Calculated properties

CoNi3Si8 in C2/m, -0.5% uniaxial strain along [010] by PBE → density of electronic states g(E) within roughly 0.4 eV on either side of the Fermi level 0.196 states/eV per atom